DFT results

BiAs3O6 (P21), Ge on As's site | r2SCAN+rVV10, against HSE06's band edges (remark: relaxed again to a b axis 7% shorter than its try's) | position of the defect's donor level below E_CBM: 2.28 eV | acceptor CTL w.r.t. VBM: 1.86 eV | deepest defect level measured from the nearest band edge: 1.86 eV
Hf5Pb2B8 (C2/m), (001) surface | r2SCAN | vacuum work function: 4.53 eV
EuGe16Te31 (P1) | r2SCAN+rVV10 (remark: the magnetic order is undecided) | net spin moment: 0.15 Bohr magnetons per atom
calcium copper telluride (Ca4Cu2Te3) (P-3m1), (11-28) facet | PBEsol | surface energy: 0.63 J m-2
intermetallic V3Pd22In7 (Fmmm) | r2SCAN | net spin moment: 0.00 Bohr magnetons per atom
Zr6AuAl2 (P-62m) | r2SCAN+rVV10 | modulus of rigidity: 54 GPa | E-modulus: 141 GPa
HfGe2MoTe3O2F16 (C2) | r2SCAN+rVV10 | mass per unit volume: 4.93 g/cc | decomposition energy ΔEd (compound minus competing phases): 34 meV atom⁻¹ | energy of cohesion: 4.48 eV per atom
intermetallic Fe6RuPd (P4mm) | r2SCAN | modulus of rigidity: 66 GPa | E-modulus: 178 GPa
GeSi(012) surface (Pnma) | r2SCAN+rVV10 | surface energy: 1.38 J m-2
magnesium cadmium telluride (MgCdTe2) (P-4m2), substitutional antimony impurity at the tellurium site (Sb_{Te}) | r2SCAN+rVV10, against HSE06's band edges | deepest defect level measured from the nearest band edge: 0.91 eV | acceptor CTL w.r.t. VBM: 0.91 eV | classical barrier for nonradiative carrier capture: 0.67 eV | photon energy at the acceptor emission maximum: 1.05 eV
beryllium titanium nitride (Be4TiN4) (C2/c) | r2SCAN | enthalpy of formation: -1.24 eV per atom
barium thorium oxide (Ba4Th3O10) (Pbca) | r2SCAN | bulk modulus K: 106 GPa
BiAl(AsO3)(BO3) (P21) | r2SCAN | modulus of rigidity: 18 GPa | E-modulus: 42 GPa
tantalum molybdenum nitride (Ta7MoN8) (P-6), hydrogen interstitial defect (H_{i}) | r2SCAN | binding energy (BE) of one additional H atom: -0.83 eV | relaxation volume Ω_rel of an interstitial hydrogen atom: 2.1 Å³ | M_tot(host cell + one H atom) − M_tot(host cell): 0.00 μB
nickel copper zinc antimonide (NiCu2ZnSb2) (I212121) | r2SCAN+rVV10 | mass per unit volume: 8.10 g/cc | decomposition energy ΔEd (compound minus competing phases): 70 meV atom⁻¹ | energy of cohesion: 3.49 eV per atom | density of states at the Fermi level: 0.33 per eV per atom
spinel Al2ZnS4 | HSEsol | calculated Eg^dir: 3.39 eV | mass per unit volume: 3.34 g/cc | decomposition energy ΔEd (compound minus competing phases): -45 meV atom⁻¹; vs experimental value: density = 3.306 g/cm³ (spinel, X-ray density)